SrSnO₂ (strontium tin oxide) (P4mm)
functional: PBE+D3(BJ)
orientationally averaged effective hole mass (harmonic average): 0.643 m₀

Pb₃ZrTi₂O₉ (lead zirconium titanium oxide) (P4mm), (001) in-plane biaxial strain of +1%
functional: SevenNet-l3i5 (machine-learned potential)
remark: doubtful: it relaxed to a cell whose proportions differ from the given one's by over 8%
mean atomic volume: 14.3 Å³ per atom

NbTi2MoC4 (Cmm2)
functional: PBE
ΔE_f: -0.15 eV atom⁻¹

SrCaTi₂O₆ (strontium calcium titanium oxide) (Amm2)
functional: PBE
ΔE_f: -3.14 eV atom⁻¹

wurtzite-derived MgGeN₂, (001) in-plane biaxial strain of -2.25%
functional: PBEsol+D3
orientationally averaged effective hole mass (harmonic average): 0.613 m₀
energy relative to the unstrained structure: 12.58 meV/atom
direction-averaged in-plane stress σ_ip (positive for tension): -7.831 GPa

Fe2Co3Ni3 (P-4m2)
functional: vdW-DF-cx
ΔE_f: -0.04 eV atom⁻¹

SnAl₂GeO₆ (R3), (0001) in-plane biaxial strain of +1.2%
functional: PBEsol
mean atomic volume: 10.4 Å³ per atom

MgCdZn₂O₄ (magnesium cadmium zinc oxide) (Pmm2), (100) in-plane biaxial strain of -1%
functional: r2SCAN
computed VBM–CBM gap: 1.30 eV